isobutene adsorbed on α-cristobalite SiO2(101) with 4.9 single silanols per nm², molecular adsorption, coverage 0.61 nm⁻²
functional: r2SCAN+rVV10
slab deformation energy: 0.07 eV
deformation energy of the adsorbate: 0.00 eV
interaction energy (E_int) of the distorted fragments, adsorbate and surface: -0.60 eV
non-local van der Waals contribution to the adsorption energy: -0.22 eV